crystal	space group	system	theory	mean electron effective mass [electron masses]
monoclinic Rb₂K₃Cl₅	C2/m, no. 12	(010) in-plane biaxial strain of -1.2%	WC	0.38